crystal	case	functional	remark	transition level above valence band of amorphous InGaZn4O7 (0/-1) [eV]
N substituting for O near the a-HfO2/a-InGaZn4O7 interface	within non-crystalline InGaZn4O7, 2.7 Å from interface no. 1	HSE	one site in one model; the glass itself may hold the carrier; this method missed its lab check	1.94